crystal	symmetry	functional	result
AgCuSb2Sr	I-4m2	r2SCAN+rVV10	number of electrons in occupied 5p states per Sb atom 4.2; mean energy of the filled antimony 5p states measured from the Fermi level -3.42 eV
ScFe2Ge2	I4/mmm	r2SCAN meta-GGA	number of electrons in occupied 4p states per Ge atom 3.3; mean energy of the filled germanium 4p states measured from the Fermi level -3.70 eV
Y6ZnSi2	Immm	r2SCAN meta-GGA	number of electrons in occupied 4d states per Y atom 2.1; mean energy of the filled yttrium 4d states measured from the Fermi level -1.50 eV; number of electrons in occupied 3d states per Zn atom 9.9; mean energy of the filled zinc 3d states measured from the Fermi level -6.94 eV; number of electrons in occupied 3p states per Si atom 3.2; mean energy of the filled silicon 3p states measured from the Fermi level -2.56 eV
AgCuTiZn	F-43m	r2SCAN meta-GGA	number of electrons in occupied 3d states per Ti atom 3.2; mean energy of the filled titanium 3d states measured from the Fermi level -1.65 eV; number of electrons in occupied 3d states per Cu atom 9.7; mean energy of the filled copper 3d states measured from the Fermi level -3.20 eV; number of electrons in occupied 4d states per Ag atom 9.7; mean energy of the filled silver 4d states measured from the Fermi level -5.68 eV